First-principles data

| crystal | symmetry | theory | result |
|---|---|---|---|
| HoInTe2 | R-3m | r2SCAN+rVV10 | volumetric mass density 6.76 g/cm^3; energy relative to the most stable decomposition products 21 meV per atom |
| MnP-type molybdenum monoarsenide | Pnma | DFT (r2SCAN) | volumetric mass density 8.72 g/cm^3; energy relative to the most stable decomposition products 44 meV per atom; cohesive energy (E_coh) 4.52 eV/atom; Fermi-level density of states 0.51 per eV per atom |
| Heusler Rh2MnSn | - | DFT (r2SCAN) | volumetric mass density 10.29 g/cm^3; energy relative to the most stable decomposition products -82 meV per atom; cohesive energy (E_coh) 4.92 eV/atom; Fermi-level density of states 0.28 per eV per atom |
| PdGa | P2_13 | DFT (LDA) | volumetric mass density 10.36 g/cm^3; energy relative to the most stable decomposition products -90 meV per atom; Fermi-level density of states 0.26 per eV per atom |